At the PET-OMAD-S (machine-learned potential) level, the magnesium lead mercury sulfide MgPbHg2S4 (I-42m, tetragonal) shows a C44 of 6.75 GPa, a Hill-averaged Poisson ratio of 0.435, a polycrystalline longitudinal sound velocity of 3.201 km s⁻¹, a polycrystalline shear wave velocity of 1.083 km s⁻¹ and a Debye temperature ΘD from the average sound velocity of 123.0 K.
At the PET-OMat-S (machine-learned potential) level, GdIr intermetallic (P63/mmc, hexagonal) shows a C44 of 34.41 GPa, a Hill-averaged Poisson ratio of 0.366, a polycrystalline longitudinal sound velocity of 3.416 km s⁻¹, a polycrystalline shear wave velocity of 1.572 km s⁻¹ and a Debye temperature ΘD from the average sound velocity of 184.4 K.